Calculated properties

Calculations on a vacant boron site in hexagonal BN (at the measured lattice, charge -2, spin 1/2, about Cs symmetry, nucleus: B with 3 N at 1.44 to 1.46 Å, 3.8 Å from the atom with the most spin, mean of 2 alike) with HSE06 (remark: in a test radical the isotropic part was over 25% off the all-electron value) yield a boron-11 hyperfine tensor eigenvalue closest to zero of 3.97 MHz, an intermediate-magnitude principal value of the ¹¹B hyperfine tensor of 4.13 MHz, a boron-11 HFC principal value (largest in magnitude) of 6.17 MHz and a core polarisation term of the ¹¹B isotropic HFCC of -0.25 MHz.
With HSE06, we obtain for B on Si's site next to N on O's site in α-quartz SiO2 (P3221) (charge -1, spin 1/2, about C1 symmetry, nucleus: B with 3 O at 1.47 Å and 1 N at 1.53 Å, part of the defect, 1.53 Å from the atom with the most spin) (remark: in a test radical the isotropic part was over 25% off the all-electron value) a boron-11 hyperfine tensor eigenvalue closest to zero of -16.4 MHz, an intermediate-magnitude principal value of the ¹¹B hyperfine tensor of -24.0 MHz, a boron-11 HFC principal value (largest in magnitude) of -26.3 MHz and a core polarisation term of the ¹¹B isotropic HFCC of 1.97 MHz.